Simulation summary

r2SCAN meta-GGA gives Co substituting for Si at the (011) twin boundary in MnP-type NiSi (1.51 solute atoms per nm²) (remark: the solute's site lies off the boundary plane) a shortest Co-Ni distance of 2.40 Å, a shortest Co-Si distance of 2.47 Å, a Bader charge of the Co solute of 0.24 e, an expansion normal to the boundary, relative to the clean one of -0.03 Å and a magnetic moment of the Co solute of 1.88 μB.